Calculated properties

compound & case & theory & remark & Bader charge on the reacting Al atom in the transition state [e] \\
\hline
amorphous Al2O3 with 7.2 OH per 100 Å² of surface & reaction C2H3O2* + H2 → AcOH + H* at a full inhibitor layer of acetic acid (bound by AcOH + OH* → C2H3O2* + H2O; 5.4 per nm²), surface cell area 1.11 nm² & r2SCAN+rVV10 & one patch of a glass that a learned potential made; the reference surface relaxed to a lower form; the slab has a lower form & 2.57 \\